Computed values

crystal	space group	method	formation enthalpy [eV atom⁻¹]
Cd2ZnCl6	C2/m	PET-OMat-S+D3(BJ) (machine-learned potential)	-1.3